| compound | space group | case | theory | remark | log₁₀ D (D in m²/s) at 100 °C | log₁₀ D (D in m²/s) at 400 °C | log₁₀ D (D in m²/s) at 800 °C | Arrhenius activation energy Ea of diffusion at 400 °C [eV] | log₁₀[D₀/(m² s⁻¹)] at 400 °C |
|---|---|---|---|---|---|---|---|---|---|
| CuAl2 | I4/mcm, #140 | interstitial Cl diffusion, in the fastest direction, along [001] | PBEsol + harmonic transition-state theory on rescaled r2SCAN geometries and vibrations | not checked against measurements; most of the impurity would be trapped at vacancies, so a measured diffusivity would be lower | -17.5 | -12.5 | -10.2 | 0.83 | -6.3 |